Simulation summary

revPBE run on C54 titanium digermanide, (001) slab, slab thickness = 11.0 Å finished: DOS near EF (about ±0.2 eV) = 0.751 states/eV per atom